Simulation summary

When Br$_\text{i}$ migration in nickel (Ni) (Fm$\bar{3}$m) (ferromagnetic, 1 bar Br$_2$, assuming a dilute solution and no compound formation) is calculated with r2SCAN + harmonic transition-state theory on rescaled RPBE geometries and vibrations (remark: not checked against measurements; the small cell strains the interstitial, raising its energy; the small cell strains the saddle, raising its energy; this functional tends to overestimate metals' moments), the common logarithm of the permeability coefficient in atoms per metre per second at 100 °C is -82.1, the common logarithm of the permeability coefficient in atoms per metre per second at 400 °C is -37.7 and the common logarithm of the permeability coefficient in atoms per metre per second at 800 °C is -17.1. When S$_\text{i}$ migration in tantalum nitride (TaN) (P$\bar{6}$m2) (resting configuration: S substituting for N, displaced N atom pushed off its site, maximum-diffusivity direction within the (001) plane, P_S$_2$ = 1 bar, dilute solution assumed, no compound formed) is calculated with r2SCAN+rVV10 + harmonic transition-state theory on rescaled r2SCAN geometries and vibrations (remark: not checked against measurements; the small cell strains the interstitial, raising its energy; the small cell strains the saddle, raising its energy; a lower path may have been missed), the common logarithm of the permeability coefficient in atoms per metre per second at 100 °C is -131.8, the common logarithm of the permeability coefficient in atoms per metre per second at 400 °C is -65.4 and the common logarithm of the permeability coefficient in atoms per metre per second at 800 °C is -34.6. We ran r2SCAN + harmonic transition-state theory on Br$_\text{i}$ migration in tantalum (Ta) (Im$\bar{3}$m) (p(HBr) = p(H$_2$) = 1 bar, assuming a dilute solution and no compound formation) (remark: not checked against measurements) and found that its common logarithm of the permeability coefficient in atoms per metre per second at 100 °C is -51.0, its common logarithm of the permeability coefficient in atoms per metre per second at 400 °C is -20.8 and its common logarithm of the permeability coefficient in atoms per metre per second at 800 °C is -6.8. We ran r2SCAN + harmonic transition-state theory on S$_\text{i}$ migration in tungsten disilicide (WSi$_2$) (I4/mmm) (fast-diffusion direction, which lies in the (001) plane, H$_2$S/H$_2$ atmosphere at 1 bar per gas, dilute-limit model excluding compound formation) (remark: not checked against measurements) and found that its common logarithm of the permeability coefficient in atoms per metre per second at 100 °C is -94.0, its common logarithm of the permeability coefficient in atoms per metre per second at 400 °C is -43.4 and its common logarithm of the permeability coefficient in atoms per metre per second at 800 °C is -19.9. When F$_\text{i}$ migration in niobium diboride (NbB$_2$) (P6/mmm) (parallel to the (001) plane, where diffusion is fastest, p(F$_2$) = 1 bar, dilute limit, compound formation neglected) is calculated with r2SCAN + harmonic transition-state theory (remark: not checked against measurements; the real crystal is probably full of vacancies, unlike this ideal one), the common logarithm of the permeability coefficient in atoms per metre per second at 100 °C is -33.0, the common logarithm of the permeability coefficient in atoms per metre per second at 400 °C is -10.5 and the common logarithm of the permeability coefficient in atoms per metre per second at 800 °C is 0.0. When F$_\text{i}$ migration in zirconium (Zr) (P6$_3$/mmc) (fastest diffusion direction, nearly isotropic, p(F$_2$) = 1 bar, assuming a dilute solution and no compound formation) is calculated with r2SCAN+rVV10 + harmonic transition-state theory on rescaled r2SCAN geometries and vibrations (remark: not checked against measurements; beyond the dilute limit, so only a formal value), the common logarithm of the permeability coefficient in atoms per metre per second at 100 °C is 57.9, the common logarithm of the permeability coefficient in atoms per metre per second at 400 °C is 40.2 and the common logarithm of the permeability coefficient in atoms per metre per second at 800 °C is 32.1. We ran r2SCAN + harmonic transition-state theory on I migration by the interstitial mechanism in Al (Fm-3m) (at rest I takes a site of Al and pushes that atom out, under 1 bar of I2, as if the solution stayed dilute and no compound formed) (remark: not checked against measurements; the small cell strains the interstitial, raising its energy; the small cell strains the saddle, raising its energy; one saddle of the network is mostly a move of host atoms, with an assumed prefactor; a lower path may have been missed; reaching this path from the most stable site may cost more) and found that its common logarithm of the permeability coefficient in atoms per metre per second at 100 °C is -84.0, its common logarithm of the permeability coefficient in atoms per metre per second at 400 °C is -38.8 and its common logarithm of the permeability coefficient in atoms per metre per second at 800 °C is -17.8. We ran RPBE + harmonic transition-state theory on rescaled r2SCAN geometries and vibrations on P$_\text{i}$ migration in niobium disilicide (NbSi$_2$) (P6$_2$22) (kick-out path with P replacing lattice Si, fastest axis [001], P2 pressure of 1 bar, dilute limit, compound formation neglected) (remark: not checked against measurements; one saddle of the network is mostly a move of host atoms, with an assumed prefactor) and found that its common logarithm of the permeability coefficient in atoms per metre per second at 100 °C is -24.2, its common logarithm of the permeability coefficient in atoms per metre per second at 400 °C is -5.9 and its common logarithm of the permeability coefficient in atoms per metre per second at 800 °C is 2.7.